First-principles data

hexafluoroacetylacetone (enol) adsorbed on a free monolayer of MoS2, with one top S in 16 missing, non-dissociative adsorption, θ = 0.72 nm⁻²
functional: r2SCAN+rVV10
nearest nonbonded approach of adsorbate O to surface S: 3.30 Å